Simulation summary

Compound  Space group  Theory  Remark  Result
Ca1 O6 Zn5  C222  BEEF-vdW  -  calculated E_gap 1.44 eV
Nb2 Sb3 Ta1  I4₁md  WC  doubtful: it includes the strain energy of another functional's geometry  formation enthalpy -0.15 eV per atom
Al2 Ga2 In1 Sb5  I4̄m2  HSE  -  min. optical phonon freq. at Γ (imag. as negative) 42.32 cm^-1
Ag1 Al1 I6 Rb2  Fm3̄m  HSE  -  calculated minimum direct band gap 0.797 eV